First-principles data

Crystal  Symmetry  System  Functional  Remark  Result
Ba₅As₃  P6₃/mcm  (101̄1) surface, outermost layer Ba, subsurface As, from the bulk band edges  r2SCAN+rVV10  -  electron affinity 2.63 eV
orthorhombic perovskite CaMnO₃  -  (1 0 0) surface, outermost layer 2 O, subsurface Ca, from the bulk band edges  r2SCAN+U  -  electron affinity 5.37 eV
beta-Ga₂O₃  C2/m  complex formed by Ca replacing Ga and Si replacing Ga  HSE06 hybrid DFT  shallow levels aren't counted  highest stable charge 1 e; lowest stable charge 0 e
La₂SiO₄Se  Pbcm  (0 0 1) surface, outermost layer a half-occupied layer of LaSe, subsurface O, from the bulk band edges  HSE06 hybrid DFT  -  ionization energy 4.64 eV
YAg2  I4/mmm  (001) surface, ending in Ag over Y  r2SCAN meta-GGA  -  work function 4.35 eV
W5Mo  Cmmm  (021) surface, ending in half a plane of Mo over W  r2SCAN meta-GGA  -  surface energy 4.03 J/m2
CaAl₂O₄  P2₁/m  interstitial H, at the defect's most favorable μ limit  r2SCAN with HSE06 band edges  -  formation energy with Fermi level at valence band top (charge +1) -1.52 eV; formation energy with Fermi level at valence band top (charge 0) 3.12 eV; formation energy with Fermi level at valence band top (charge -1) 6.31 eV
MgTe  F-43m  interstitial H  HSE06 hybrid DFT  -  transition level above valence band (+1/-1) 1.56 eV; transition level below conduction band (+1/-1) 1.77 eV
alpha-B2O3  P3121  neutral B vacancy, B-rich  r2SCAN meta-GGA  -  unrelaxed formation energy 11.33 eV; change of net moment 1 μB
Ag₂CdSiTe₄  I4̄2m  (1 1 2) surface, outermost layer Te, subsurface Ag₂CdSi, from the bulk band edges  HSE06 hybrid DFT  -  electron affinity 5.02 eV
RbVF₄·2H₂O  C2/c  (1 0 1̄) surface, outermost layer H, subsurface FHO, from the bulk band edges  r2SCAN+U  -  electron affinity 2.62 eV
α-Al2O3  R-3c  F on O's site next to Hf on Al's site  r2SCAN meta-GGA  some electrons of F_O–Hf_Al(-3) may be the host's own; some electrons of F_O–Hf_Al(-4) may be the host's own  transition level above valence band (-3/-4) 7.25 eV
Mg₅In₆Sn  Immm  (1 2 3) surface, outermost layer Mg₅In₆Sn, subsurface Mg₅In₆Sn  r2SCAN meta-GGA  -  work function 3.85 eV
Gd₃MnI₃  P2₁/m  (1 0 1̄) surface, outermost layer I, subsurface I and Gd  r2SCAN+rVV10  -  tensile surface stress averaged over directions 0.0 N/m
pyrite-type MgSe₂  -  O replacing Se  r2SCAN with HSE06 band edges  -  emission width at 300 K (hole capture at charge -2) 0.39 eV
BiSbTe3  P2/m  F on Te's site, site 1e at 0.5 0.5 0, in the growth that favours it most  r2SCAN+rVV10 with HSE06 band edges  -  formation energy with Fermi level in mid gap 1.25 eV